{"compound": "Si–N bond cleavage in the silicon nitride cluster model Si(OH)F2-NHSiH3 by HF with H3PO4 in aqueous solution", "system": "1 M pre-complexed etchant, +3 explicit H2O, associative route", "method": "r²SCAN-D4/SMD//B3LYP-D4", "remark": "this method missed its lab check", "complexation free energy at 25 °C (reactant complex minus separated reactants) [kJ mol⁻¹]": 18.6, "relative Gibbs energy of TS1 (Si-F formation, 25 °C, separated reactants taken as zero) [kJ mol⁻¹]": 28.8, "Gibbs free energy of the first intermediate (adduct) relative to the separated reactants at 25 °C [kJ mol⁻¹]": -7.5, "ΔG of TS2 vs. separated reactants (H transfer, 25 °C) [kJ mol⁻¹]": -1.7, "Gibbs free energy of the second intermediate (adduct) relative to the separated reactants at 25 °C [kJ mol⁻¹]": -24.5, "ΔG of the product complex vs. separated reactants (25 °C) [kJ mol⁻¹]": -53.2}
{"compound": "the gas-phase protolysis PtH(CH3)2Cp + H2 → PtH2(CH3)Cp + CH4", "method": "ωB97X-D3(BJ)", "entropy of activation at 298 K and 1 bar (singlet pathway, from separated reactants) [J/(mol K)]": -119.3, "change in zero-point energy on going from the free reactants to the singlet transition state [kJ mol⁻¹]": 9.2}
{"compound": "clean Cu(111) surface", "system": "C atom (bonded to 3 H and C) of intact adsorbed RuCpEt(CO)2, surface coverage 1.14 nm⁻²", "method": "r²SCAN+rVV10", "length of the C–H bond [Å]": 1.10, "bond length d(C-C) [Å]": 1.51, "vertical distance above the highest heavy atom of the adsorbate-free surface [Å]": 3.1}
{"compound": "clean Mo(110) surface", "system": "band of the Mo-O stretch of O bonded to C and three Mo (mixed with the skeletal bend at Mo bonded to 10 Mo and O; the lower in wavenumber of 2 such; one mode per cell) at the reacting site before the step OMe* → H2C=O* + H* (earlier: OMe is adsorbed alone), cell area 1.1 nm²", "method": "rev-vdW-DF2", "average length of the bonds undergoing the stretching vibration [Å]": 2.216}